Cs2Rh2Se3S (Cm, no. 8); MACE-MPA-0 (machine-learned potential); G_Hill: 24.76 GPa; E_Hill: 63.82 GPa; frequency of the highest optical mode at Γ in the computed cell: 262.8 cm⁻¹; energy of mixing ΔE_mix (reference states: CsRhSe2 and CsRhS2, both in space group R-3m): 7.332 meV/atom; Poisson's ratio from the Hill-averaged bulk and shear moduli: 0.289; polycrystalline longitudinal sound velocity: 3.709 km/s
CaPtPb2O6 (Cmmm); r2SCAN; density of states within about 0.4 eV of the Fermi energy: 0.248 states/eV per atom
Pt3Au2, film with its surfaces parallel to the (0001) planes, ≈12-Å-thick layer, film plane {111} in the underlying cubic frame; LDA; density of states within about 0.2 eV of the Fermi energy: 1.140 states/eV per atom
LaAuAsH (P3m1, no. 156); r2SCAN; G_Hill: 45.53 GPa; E_Hill: 115.6 GPa; elastic stiffness c11: 176.1 GPa; elastic stiffness c12: 63.26 GPa; elastic stiffness c13: 48.54 GPa; elastic stiffness c33: 107.5 GPa
YPdNiIn, film with its surfaces parallel to the (110) planes, thickness of about 9 Å, with substitution of the outermost In by Pb; PBEsol; density of states within about 0.2 eV of the Fermi energy: 0.703 states/eV per atom
cubic double perovskite Sr2GaTaO6, S incorporated on the O sublattice (S_O), 1/18 substitution; HSE06 (remark: doubtful: the cell's symmetry or starting geometry may have kept it from a lower structure); calculated largest eigenvalue gap in the neighborhood of the Fermi level: 4.359 eV; calculated energy separation between the highest filled and lowest empty states: 4.359 eV
Cs4PtO4 (C2/m, no. 12), (0 1 0) surface plane, film thickness 9.9 Å; PBEsol; density of states within about 0.2 eV of the Fermi energy: 1.222 states/eV per atom
LaScGa2 (P4/mmm, no. 123), Li incorporated on the Ga sublattice (Li_Ga), with 12.5% lithium; optPBE-vdW; density of states within about 0.4 eV of the Fermi energy: 0.676 states/eV per atom
TiNbAlN (P-6m2, no. 187), neutral Ti vacancy (V_Ti), 32-atom host supercell; rMS-RPBEl; density of states within about 0.4 eV of the Fermi energy: 0.431 states/eV per atom
K2HOBr (P21/m, no. 11), (1 0 0) surface plane, film thickness 6.3 Å; r2SCAN; VBM depth below vacuum: 4.72 eV
damiaoite (PtIn2); r2SCAN; lattice constant a: 6.404 angstrom; vs expt.: a = 6.36 Å (CaF2 type)
WAl12 (Im-3, no. 204); r2SCAN+SOC; density of states within about 0.4 eV of the Fermi energy: 0.318 states/eV per atom
La2PtCuGe4 (Amm2, no. 38), (0 1 0) surface plane, film thickness 10.9 Å; PET-MAD-S 1.6 (machine-learned potential); E_surf: 1.09 J/m²
Cs2NaTlF6 (Fm-3m, no. 225), neutral Cs vacancy (V_Cs), 40-atom host supercell; PBEsol; total spin magnetic moment of the cell: 1 μ_B; max. atomic spin moment m_s: 0.041 μ_B
Sc2Co3Si (P63/mmc), In substituting for Si, 1 in 6; rev-vdW-DF2; density of states within about 0.4 eV of the Fermi energy: 1.013 states/eV per atom
SrMg2Rh2 (P4/mbm, no. 127), (1 0 0) surface plane, film thickness 7.8 Å; PBEsol; E_surf: 1.45 J/m²